First-principles data

compound  symmetry  system  functional  remark  result
Ge1 Mo1 Zr1  Pnma  r2SCAN structure, axes b < a < c  r²SCAN + spin-orbit coupling  -  specific Sharvin conductance, (111) plane 0.296 ×10¹⁵ S/m²
Ba2 Ge4 Pd5  Cmce  r2SCAN structure, axes c < a < b  r²SCAN + spin-orbit coupling  -  specific Sharvin conductance, (001) plane 0.302 ×10¹⁵ S/m²; specific Sharvin conductance, (100) plane 0.239 ×10¹⁵ S/m²; specific Sharvin conductance, (010) plane 0.183 ×10¹⁵ S/m²; specific Sharvin conductance, (110) plane 0.220 ×10¹⁵ S/m²; specific Sharvin conductance, (101) plane 0.298 ×10¹⁵ S/m²; specific Sharvin conductance, (011) plane 0.286 ×10¹⁵ S/m²
ε-NiIn  -  -  RPBE  not checked against measurements  specific Sharvin conductance, (0001) plane 0.883 ×10¹⁵ S/m²; specific Sharvin conductance, (10-10) plane 0.322 ×10¹⁵ S/m²; specific Sharvin conductance, (11-20) plane 0.325 ×10¹⁵ S/m²; specific Sharvin conductance, (10-11) plane 0.685 ×10¹⁵ S/m²; mean ballistic G/A, averaged over all planes 0.547 ×10¹⁵ S/m²
Nb1 Rh1  P4/mmm  r2SCAN structure  r²SCAN + spin-orbit coupling  the lattice has imaginary phonons at 295 K in one or more functionals  specific Sharvin conductance, (001) plane 1.16 ×10¹⁵ S/m²; specific Sharvin conductance, (100) plane 1.18 ×10¹⁵ S/m²; specific Sharvin conductance, (110) plane 1.27 ×10¹⁵ S/m²; specific Sharvin conductance, (101) plane 1.30 ×10¹⁵ S/m²; specific Sharvin conductance, (111) plane 1.33 ×10¹⁵ S/m²